compound  symmetry  theory  E_f [eV atom⁻¹]
trigonal CoCu₆Sn₆Sb₂  P3̄m1, no. 164  r2SCAN  0.06